With r2SCAN + Landauer transport, we obtain for the Σ3 (11-1)/(-1-15)[1-10] asymmetric tilt grain boundary in CsCl-type NiAl (remark: this method missed its lab check on pure metals' clean boundaries) a RA product of 0.522 fΩ m², a R̄ (incident from (11-1) grain) of 37.8 %, a R̄ (incident from (-1-15) grain) of 32.3 % and an area-normalised Landauer conductance, G/A of 0.6721 ×10¹⁵ S/m². Calculations on 7.9 Cl atoms per nm² between two CsCl-type RuAl(110) crystals (listed from the bottom up, close-packed rows parallel) with r2SCAN + Landauer transport (remark: this method missed its lab check on sharp joins of pure metals; an idealized interface; it has moments that may be an artifact) yield a RA product of 3.86 fΩ m², a mean electron reflection probability of 84.0 % and an area-normalised Landauer conductance, G/A of 0.2174 ×10¹⁵ S/m². With LAK + Landauer transport, we obtain for the (22-43)[1-100] symmetric tilt GB in hcp Os (remark: the same calculation in r2SCAN missed its lab check) a RA product of 0.892 fΩ m², a mean electron reflection probability of 53.4 % and an area-normalised Landauer conductance, G/A of 0.5985 ×10¹⁵ S/m². With r2SCAN + Landauer transport, we obtain for the Σ75 (7-51)[11-2] symmetric tilt grain boundary in bcc W (remark: this method missed its lab check) a RA product of 1.21 fΩ m², a mean electron reflection probability of 49.9 % and an area-normalised Landauer conductance, G/A of 0.4129 ×10¹⁵ S/m². With PBEsol + Landauer transport, we obtain for the fcc Cu(111) / Ti-terminated Mn5Si3-type Ti5Si3(10-10) junction (listed from the bottom up, matched at 20:3 surface cells, strained by up to 1.8%, each crystal's close-packed rows turned from the last one's by 3°) (remark: the same calculation in r2SCAN missed its lab check on sharp joins of pure metals; an idealized interface; its magnetic state is unsure) a RA product of 3.10 fΩ m², a ⟨R⟩ for electrons impinging from the bottom Cu lead of 82.7 %, a mean backscattering probability for electrons from the upper Ti5Si3 of 36.5 % and an area-normalised Landauer conductance, G/A of 0.1922 ×10¹⁵ S/m². With r2SCAN + Landauer transport, we obtain for the asymmetric 46.4° grain boundary (12 -11 5)/(16 -3 -5) (Σ29) in fcc Al (remark: this method missed its lab check; a lower structure may exist) a RA product of 0.317 fΩ m², a R̄ (incident from (12 -11 5) grain) of 29.6 %, a R̄ (incident from (16 -3 -5) grain) of 32.4 % and an area-normalised Landauer conductance, G/A of 0.9783 ×10¹⁵ S/m². With PBEsol + Landauer transport, we obtain for C11b-MoSi2 (433) twin (remark: the same calculation in r2SCAN missed its lab check on pure metals' clean boundaries; sensitive to the cell, as the crystal has few channels) a RA product of 15.0 fΩ m², a mean electron reflection probability of 66.3 % and an area-normalised Landauer conductance, G/A of 0.04413 ×10¹⁵ S/m². Calculations on the B20 CoSi(001) / 7 atomic planes of Ta-terminated rock-salt TaN(111) / B20 CoSi(001) junction (listed from the bottom up, matched at 5:12:5 surface cells, strained by up to 2.7%, each crystal's close-packed rows turned from the last one's by 7° then 7°) with LDA + Landauer transport (remark: the same calculation in r2SCAN missed its lab check on sharp joins of pure metals; an idealized interface; may not be converged; sensitive to the cell, as the crystal has few channels; its magnetic state is unsure) yield a RA product of 30.1 fΩ m², a mean electron reflection probability of 71.2 % and an area-normalised Landauer conductance, G/A of 0.02368 ×10¹⁵ S/m². With LAK + Landauer transport, we obtain for fcc-Ir(111)/Cl/fcc-Ir(111) with an interfacial Cl areal density of 12.1 nm⁻² (listed from the bottom up, close-packed rows parallel, the two leads twinned) (remark: the same calculation in r2SCAN missed its lab check on sharp joins of pure metals; an idealized interface; tunneling, so only an order of magnitude) a RA product of 115 fΩ m², a mean electron reflection probability of 99.5 % and an area-normalised Landauer conductance, G/A of 0.008622 ×10¹⁵ S/m². Calculations on the Σ57 (558)[1-10] symmetric tilt grain boundary in bcc Ta with r2SCAN + Landauer transport (remark: this method missed its lab check; may depend on the cell's size) yield a RA product of 0.586 fΩ m², a mean electron reflection probability of 50.2 % and an area-normalised Landauer conductance, G/A of 0.8570 ×10¹⁵ S/m². With PBEsol + Landauer transport, we obtain for the Σ85 (11 7 0)[001] symmetric tilt grain boundary in bcc Mo (remark: the same calculation in r2SCAN missed its lab check) a RA product of 0.751 fΩ m², a mean electron reflection probability of 48.1 % and an area-normalised Landauer conductance, G/A of 0.6405 ×10¹⁵ S/m². With PBEsol + Landauer transport, we obtain for the asymmetric Σ3 [1-10] tilt grain boundary with (552)/(112) boundary planes in fcc Cu (remark: the same calculation in r2SCAN missed its lab check) a RA product of 0.0944 fΩ m², a R̄ (incident from (552) grain) of 10.6 %, a R̄ (incident from (112) grain) of 8.83 % and an area-normalised Landauer conductance, G/A of 1.029 ×10¹⁵ S/m². With LAK + Landauer transport, we obtain for the asymmetric 28° grain boundary (-5 5 -6)/(-1 1 -4) in θ-CuAl2 (remark: the same calculation in r2SCAN missed its lab check on pure metals' clean boundaries) a RA product of 1.27 fΩ m², a R̄ (incident from (-5 5 -6) grain) of 54.2 %, a R̄ (incident from (-1 1 -4) grain) of 57.6 % and an area-normalised Landauer conductance, G/A of 0.4409 ×10¹⁵ S/m². With r2SCAN + Landauer transport, we obtain for the C54 TiSi2(001) / 7.7 C atoms per nm² / bcc Mo(110) junction (listed from the bottom up, matched at 4:11 surface cells, strained by up to 2%, each crystal's close-packed rows turned from the last one's by 13°, with a the shortest axis and c the longest) (remark: this method missed its lab check on sharp joins of pure metals; an idealized interface; a lower structure may exist) a RA product of 1.99 fΩ m², an average interface reflection coefficient for electrons coming from the TiSi2 below of 44.1 %, a R̄ (incident from top Mo) of 74.2 % and an area-normalised Landauer conductance, G/A of 0.2976 ×10¹⁵ S/m². Calculations on fcc-Rh(111)/N/fcc-Rh(111) with an interfacial N areal density of 12.4 nm⁻² (listed from the bottom up, close-packed rows parallel, the two leads twinned) with PBEsol + Landauer transport (remark: the same calculation in r2SCAN missed its lab check on sharp joins of pure metals; an idealized interface) yield a RA product of 0.784 fΩ m², a mean electron reflection probability of 62.9 % and an area-normalised Landauer conductance, G/A of 0.8031 ×10¹⁵ S/m². With PBEsol + Landauer transport, we obtain for the Si-terminated fluorite NiSi2(111) / about 10 Å of melt-quenched TaN / Si-terminated fluorite NiSi2(111) junction (the lowest in energy of 3 small samples, listed from the bottom up, close-packed rows parallel, the two leads twinned) (remark: the same calculation in r2SCAN missed its lab check on sharp joins of pure metals; a learned potential made the glass) a RA product of 8.31 fΩ m², a mean electron reflection probability of 83.6 % and an area-normalised Landauer conductance, G/A of 0.1006 ×10¹⁵ S/m².